Simulation summary

1. conversion of adsorbed MoHCl$_{4}$ and adsorbed hydrogen into adsorbed MoCl$_{4}$ and adsorbed H$_{2}$ on Mo(110): RPBE//rev-vdW-DF2 (remark: this method puts whole depositions too far uphill) reaction energy E$_{rxn}$, non-interacting separate adsorbates -0.27 eV